1. BaSeS (Cmcm), neutral Ba vacancy, 30-atom cell, from the pure elements: r2SCAN+D3(BJ) defect formation enthalpy ΔHf 6.23 eV
2. CsClF₂ (C2/m, no. 12): HSE06 calculated max. energy gap near EF 5.668 eV, calculated HOMO-LUMO gap 5.668 eV
3. YNi₂Ga(112̄0) slab (R3̄m, no. 166), slab thickness = 12.3 Å: MACE-MPA-0 (machine-learned potential) E_surf 1.33 J m⁻²
4. Tl₄InBr₅(100) slab (I4/m, no. 87), slab thickness = 20.7 Å: HSE12s+SOC ionization potential 5.59 eV
5. Fe₃GaSi₂ (P6/mmm, no. 191), neutral C in an interstitial position (Cᵢ), vs. pure elements, 36 atoms/cell: PBEsol defect formation enthalpy ΔHf 2.39 eV
6. ordered NiGe₀.₅Si₀.₅ (P2₁/m, no. 11): r2SCAN cell volume per atom 12.6 Å3/atom
7. Y5Zn2Bi (I4/mcm), Pd substituting for Zn, 1 in 8: BEEF-vdW average DOS within approximately ±0.4 eV of the Fermi level 0.981 states/eV per atom
8. Nb5Mn (P4/mmm), neutral Nb vacancy (next to 4 Mn and 10 Nb), 24-atom cell: r2SCAN mean radial displacement of the defect's first coordination shell (positive outward) -0.009 Å, maximum atomic displacement in the host lattice 0.202 Å
9. Sr2AlNbO6 (Fm-3m), Y substituting for Nb, 1 in 4: PBEsol (remark: doubtful) substitution energy 4.26 eV
10. AuAg₂Sn (P4/mmm, no. 123), neutral Au antisite on the Ag site (AuAg), calculated in a cell of 32 atoms: vdW-DF-cx average DOS within approximately ±0.4 eV of the Fermi level 0.306 states/eV per atom
11. Sc₃HfZn₄ (P4/mmm, no. 123): r2SCAN average DOS within approximately ±0.4 eV of the Fermi level 0.697 states/eV per atom
12. CoRhSb₄ (Pc, no. 7): optPBE-vdW (remark: doubtful: it includes the strain energy of another functional's geometry) ΔH_mix relative to RhSb₂ (P21/c) and CoSb₂ (P21/c) 9.008 meV per atom